DFT results

Compound & Symmetry & Functional & Magnetisation [T] & Spin polarisation at Fermi level [%] \\
\hline
BaScO$_{3}$ & No. 221 & r²SCAN & 0.16 & -100 \\
shandite-type Ni$_{3}$Tl$_{2}$S$_{2}$ & - & r²SCAN & 0.038 & -2 \\